Computed values

Task: estimate the r²SCAN+rVV10 result for the band of the scissor of CH2 bonded to C and N (mixed with the scissor of CH2 bonded to two C; 3 modes per cell) at the reacting site after the step O-H* + SiMe3(NC4H8) → O-SiMe2(NC4H8)* + CH4 on hydroxylated α-cristobalite SiO2(101) (single silanols, 4.9 OH/nm²) (simulation cell of 1.6 nm²) (remark: not checked against measurements; the product may have lower forms).
Answer: per-cell infrared absorption intensity for light polarized normal to the surface 1.0 km/mol